Compound, Symmetry, Case, Theory, Remark, Result
rhombohedral Li2Na2P2Sr, #166, -, HSE12s, -, electron band mass 0.40 m₀
orthorhombic ordered In0.5Ga0.5Sb, #26, "(110) surface plane, film thickness 15.4 Å", HSE06, doubtful: it includes the strain energy of another functional's geometry, surface energy 0.38 J/m2
tetragonal BrCsO4, #141, "(001) surface plane, film thickness 7.4 Å", BLYP, doubtful: it includes the strain energy of another functional's geometry, surface energy 0.03 J/m2
trigonal Co4IrNi3, #156, "(11-20) surface plane, film thickness 3.8 Å", HSE12s, -, E_vac − EF 4.10 eV
TaNiP, Pnma, -, PBEsol+DMFT, -, max. long-lived d moment (PM state) 0.025 Bohr magnetons; largest instantaneous d-shell magnetic moment 0.982 Bohr magnetons; quasiparticle mass renormalization 1.075
Mo4W5, -, "thin film exposing the (100) face, roughly 9 angstroms thick", HSE06, -, electronic density of states near the Fermi level (within about 0.2 eV) 0.805 states/eV per atom
rhombohedral Ba4BrFN2, #166, "substitutional carbon on the nitrogen site, substitution level 1/8", r2SCAN+D3(BJ), -, total spin magnetic moment of the cell 1 Bohr magnetons; maximum local spin moment 0.677 Bohr magnetons
trigonal AgGaZn, #156, "(11-20) surface plane, film thickness 4.4 Å", LDA, doubtful: it includes the strain energy of another functional's geometry, surface energy 1.03 J/m2
monoclinic Ba2Ir3O8, #12, "(110) surface plane, film thickness 5.6 Å", r²SCAN, -, electronic density of states near the Fermi level (within about 0.2 eV) 0.451 states/eV per atom
2H-CuAlO2, P63/mmc, "As substituting for O, 1 in 16", HSE06, -, computed largest spacing between adjacent energy levels near the Fermi level 1.142 eV; computed energy gap between occupied and unoccupied states 0.000 eV; total spin magnetic moment of the cell 1 Bohr magnetons; maximum local spin moment 0.232 Bohr magnetons
monoclinic gadolinium orthoniobate, #15, "substitutional titanium on the gadolinium site, substitution level 1/4", HSE06, -, computed energy gap between occupied and unoccupied states 2.528 eV; total spin magnetic moment of the cell 22 Bohr magnetons; maximum local spin moment 6.936 Bohr magnetons
triclinic BaCd2K2Te4, #2, "substitutional copper on the cadmium site, substitution level 1/6", HSE06, -, computed largest spacing between adjacent energy levels near the Fermi level 1.954 eV; computed energy gap between occupied and unoccupied states 0.000 eV
monoclinic Al4CrPt2, #12, "substitutional gallium on the aluminum site (11-fold site), substitution level 1/24", HSE12, -, electronic density of states near the Fermi level (within about 0.4 eV) 0.142 states/eV per atom; total spin magnetic moment of the cell 0.016 Bohr magnetons; maximum local spin moment 3.640 Bohr magnetons
BaPtAs2O8, C2/m, "neutral O vacancy (site 2 of 3), 36-atom cell, from the pure elements", HSE06, -, E_f 2.02 eV
tetragonal CrN2W2Zr, #99, -, r²SCAN, -, computed band gap 0.00 eV
orthorhombic CuO4Y2, #64, "(110) surface plane, film thickness 4.9 Å", PBEsol, -, surface energy 1.65 J/m2